Calculated properties

* Li4Ca3Si2N6 (P-1): DFT-r2SCAN mass density 2.88 g/cm3, energy relative to the most stable decomposition products 13 meV atom⁻¹, atomization energy per atom 4.52 eV atom⁻¹
* Ni2Pt9CuZn3Al (Pmmm): DFT-r2SCAN maximum on-site magnetic moment 1.05 Bohr magnetons, volume magnetization μ0M 0.00 T, absolute DOS spin polarization at EF 0.00 %, energy by which FM order is favored over the best competing order -10 meV per magnetic atom
* ScZr2Ga (P4/mmm): DFT-r2SCAN incompressibility 86 GPa
* (100) Sr2Ta2O7 surface (Fd-3m): DFT-r2SCAN surface energy σ 1.5 J/m2